Computed values

## Rb2MoAgCl6 (space group Fm-3m), neutral Rb vacancy, 30-atom cell, from the pure elements
vdW-DF-C09 results
remark: doubtful: it includes the strain energy of another functional's geometry
formation enthalpy: 4.2 eV